Within DFT (PBE), MgZn2Se3 (space group P3m1) is found to have an elastic constant C13 of 31.09 GPa, an elastic constant C33 of 95.56 GPa and an elastic constant C44 of 18.29 GPa.
Within DFT (PBEsol), CuAu-ordered InGaSb2 (space group P-4m2) (remark: doubtful) is found to have an elastic constant C13 of 33.99 GPa, an elastic constant C33 of 68.11 GPa and an elastic constant C44 of 31.09 GPa.
Pb$_2$TiHfO$_6$ (space group P4/mmm) was studied in DFT (PBE), where its elastic constant C13 equals 100.8 GPa, its elastic constant C33 equals 292.9 GPa and its elastic constant C44 equals 80.66 GPa.
Within DFT (PBE), SrFeCO2 (space group P4/mmm) (spins ferromagnetic) is found to have an elastic constant C13 of 56.23 GPa, an elastic constant C33 of 355.2 GPa, an elastic constant C44 of 33.67 GPa and a largest spin moment on one atom of 1.927 μB.
Within rev-vdW-DF2, WMoSe2Te2 (space group P-6m2) is found to have an elastic constant C13 of 12.34 GPa, an elastic constant C33 of 50.16 GPa, an elastic constant C44 of 19.27 GPa and a Poisson's ratio (Hill average) of 0.195.
PbWO4 (space group I41/amd) was studied in DFT (PBE), where its elastic constant C13 equals 46.14 GPa, its elastic constant C33 equals 126.0 GPa, its elastic constant C44 equals 14.92 GPa, its Poisson's ratio (Hill average) equals 0.373, its longitudinal speed of sound in a polycrystal equals 3.440 km/s and its transverse speed of sound in a polycrystal equals 1.549 km/s.
Within GFN1-xTB (tight binding), W$_2$Mo$_2$Se$_7$Te (space group P3m1) is found to have an elastic constant C13 of 14.74 GPa, an elastic constant C33 of 88.90 GPa, an elastic constant C44 of 16.01 GPa and a Poisson's ratio (Hill average) of 0.222.
ScInAl$_2$N$_4$ (space group P3m1) was studied in DFT (PBE), where its elastic constant C13 equals 101.3 GPa, its elastic constant C33 equals 267.7 GPa, its elastic constant C44 equals 60.58 GPa, its Poisson's ratio (Hill average) equals 0.303, its longitudinal speed of sound in a polycrystal equals 7.578 km/s and its transverse speed of sound in a polycrystal equals 4.031 km/s.
Within DFT (PBEsol), NiCuAl (space group P3m1) is found to have an elastic constant C13 of 95.77 GPa, an elastic constant C33 of 301.4 GPa, an elastic constant C44 of 58.24 GPa, a Drude plasma energy (mean over directions) of 5.946 eV, a Drude plasma energy (in the basal plane) of 5.426 eV and a Drude plasma energy (along c) of 6.869 eV.
LiAgIn$_2$Te$_4$ (space group I-4) was studied in DFT (PBEsol), where its elastic constant C13 equals 28.58 GPa, its elastic constant C33 equals 44.90 GPa and its elastic constant C44 equals 16.56 GPa.
Within DFT (PBEsol), ordered Zr$_{0.5}$Ti$_{0.5}$N (space group P4/mmm) is found to have an elastic constant C13 of 117.0 GPa, an elastic constant C33 of 609.4 GPa, an elastic constant C44 of 140.7 GPa, a Poisson's ratio (Hill average) of 0.236, a longitudinal speed of sound in a polycrystal of 8.888 km/s and a transverse speed of sound in a polycrystal of 5.223 km/s.
ordered Sc$_{0.5}$In$_{0.5}$N (space group R-3m) was studied in DFT (PBE), where its elastic constant C13 equals 88.82 GPa, its elastic constant C33 equals 339.5 GPa and its elastic constant C44 equals 76.89 GPa.